Computed values

Compound, Space group, Functional, Result
Pt3CoLa2As4, P-4m2, r2SCAN meta-GGA, La 5d contribution to N(EF) in states per eV per La atom 0.22; La 4f contribution to N(EF) in states per eV per La atom 0.062; Co 3d contribution to N(EF) in states per eV per Co atom 0.22; Pt 5d contribution to N(EF) in states per eV per Pt atom 0.14; As 4s contribution to N(EF) in states per eV per As atom 0.018; As 4p contribution to N(EF) in states per eV per As atom 0.17
Pt3ZrMg2, P4/mmm, r2SCAN meta-GGA, Zr 4d contribution to N(EF) in states per eV per Zr atom 0.83; Pt 5d contribution to N(EF) in states per eV per Pt atom 0.21
WNb3Zr2, R-3m, r2SCAN meta-GGA, Zr 4d contribution to N(EF) in states per eV per Zr atom 1.49; Nb 4d contribution to N(EF) in states per eV per Nb atom 1.34; W 5d contribution to N(EF) in states per eV per W atom 0.75
ZrIrP, P21/m, r2SCAN meta-GGA, Zr 4d contribution to N(EF) in states per eV per Zr atom 0.45; Ir 5d contribution to N(EF) in states per eV per Ir atom 0.24; P 3p contribution to N(EF) in states per eV per P atom 0.068
Ni2CaP4, I4/mmm, r2SCAN meta-GGA, Ca 3d contribution to N(EF) in states per eV per Ca atom 0.083; Ni 3d contribution to N(EF) in states per eV per Ni atom 0.41; P 3p contribution to N(EF) in states per eV per P atom 0.17
AlZn3Ca4, R-3m, r2SCAN meta-GGA, Ca 3d contribution to N(EF) in states per eV per Ca atom 0.62; Zn 3d contribution to N(EF) in states per eV per Zn atom 0.006; Al 3p contribution to N(EF) in states per eV per Al atom 0.64
In2Mg2Ca2N, I4_1/amd, r2SCAN meta-GGA, Ca 3d contribution to N(EF) in states per eV per Ca atom 0.17; In 5s contribution to N(EF) in states per eV per In atom 0.029; In 5p contribution to N(EF) in states per eV per In atom 0.42; N 2p contribution to N(EF) in states per eV per N atom 0.060
Ba6Pd2P, Pnnm, r2SCAN meta-GGA, Ba 5d contribution to N(EF) in states per eV per Ba atom 0.52; Pd 4d contribution to N(EF) in states per eV per Pd atom 0.026; P 3p contribution to N(EF) in states per eV per P atom 0.24
CuPdRhGe, F-43m, r2SCAN meta-GGA, Rh 4d contribution to N(EF) in states per eV per Rh atom 0.99; Pd 4d contribution to N(EF) in states per eV per Pd atom 0.43; Cu 3d contribution to N(EF) in states per eV per Cu atom 0.11; Ge 4s contribution to N(EF) in states per eV per Ge atom 0.045; Ge 4p contribution to N(EF) in states per eV per Ge atom 0.52
Ir2Ni5Fe, Pbam, r2SCAN meta-GGA, Fe 3d contribution to N(EF) in states per eV per Fe atom 0.40; Ni 3d contribution to N(EF) in states per eV per Ni atom 0.87; Ir 5d contribution to N(EF) in states per eV per Ir atom 0.94
AlZn2Sc3, P4/mmm, r2SCAN meta-GGA, Sc 3d contribution to N(EF) in states per eV per Sc atom 1.14; Zn 3d contribution to N(EF) in states per eV per Zn atom 0.025; Al 3p contribution to N(EF) in states per eV per Al atom 0.21
Cr2Ag3O8, Cmce, r2SCAN meta-GGA, Ag 4d contribution to N(EF) in states per eV per Ag atom 0.58; Cr 3d contribution to N(EF) in states per eV per Cr atom 0.082; O 2p contribution to N(EF) in states per eV per O atom 0.21